{"compound": "Y3HfO", "space_group": "Pm-3m", "method": "SevenNet-l3i5 (machine-learned potential)", "lowest zone-centre optic mode frequency (negative when imaginary) [cm-1]": 80.04}